r2SCAN gives Rh6SiAsP (space group I4mm) a magnetization M of 0.00 μ_B/atom.
r2SCAN gives CsCl-type YCu a volume of 20.8 Å^3/atom.